Computed values

With r2SCAN+rVV10, we obtain for monoclinic SrSiN2 [P21/c] a mass per unit volume of 4.38 g/cc, an E_compound − E_competing phases of -93 meV atom⁻¹ and an E_coh per atom of 5.55 eV atom⁻¹.

Calculations on monoclinic iridium iodide IrI3 [C2/m] with r2SCAN+rVV10 yield a mass per unit volume of 7.26 g/cc, an E_compound − E_competing phases of -99 meV atom⁻¹ and an E_coh per atom of 3.19 eV atom⁻¹. As measured, it has a density of 7.4 g/cm³ (monoclinic).

Calculations on HgGaBSe4 [Pc] with r2SCAN+rVV10 yield a lowest Γ-point optical vibrational wavenumber of 39 1/cm and a highest zone-centre phonon wavenumber with the longitudinal-optical (LO) correction of 601 1/cm.

Calculations on tetragonal InGeSbO6 [P42nm] (temperature: 300, bands: hse06, carriers: holes, doping: 19) with strained cells' stresses (r2SCAN) yield a longitudinal modulus M passed to AMSET of 351 GPa.